Simulation summary

At the r²SCAN+rVV10 level, trigonal SrMg2Bi2 [P-3m1, No. 164] shows a rigidity modulus of 26 GPa and a Young modulus of 64 GPa.